{"compound": "gaseous Al(NMe3)2Cl3", "system": "from the crystal with space group Pnma, 4 formula units per primitive cell", "method": "rev-vdW-DF2", "total dipole moment μ_tot [D]": 0.00, "average length of the Al–Cl bonds [Å]": 2.186, "average length of the Al–N bonds [Å]": 2.200}